| formula | method | remark | thermodynamic threshold energy at 0 K [eV] |
|---|---|---|---|
| the gas-phase dissociative electron attachment e⁻ + CrOCl4 → CrOCl3⁻ + Cl | B2GP-PLYP-D3(BJ)//ωB97X-D3(BJ) | not checked against measurements | -3.60 |
| gas-phase reaction e + SnF → Sn⁺ + F + 2e | ωB97M-V//ωB97X-D3(BJ) | not checked against measurements | 11.97 |